## Cs2PaCl7 (C2/c)
r2SCAN+rVV10 results
volume per atom: 31.0 Å³ per atom